Si, W_{i} center, charge +1, spin 1/2, about C3v symmetry, nucleus: Si with 4 Si at 2.34 to 2.47 Å and 1 W at 2.44 Å, 2.44 Å from the atom with the most spin, mean of 3 alike by HSE06 (remark: sensitive to the k-mesh; the isotropic part lacks core polarization) -> principal ²⁹Si hyperfine value (smallest in size) 4.59 MHz, principal ²⁹Si hyperfine value (middle in size) 8.75 MHz, principal ²⁹Si hyperfine value (largest in size) 8.99 MHz